- GaAlN2 [P3m1], -2.4% biaxial strain in the (10-10) plane: DFT-HSE06 computed energy gap 4.41 eV